Computed values

Mg6AlSn in P4/mmm was studied in PET-OMat-S (machine-learned potential), where its energy of formation equals 0.0 eV per atom.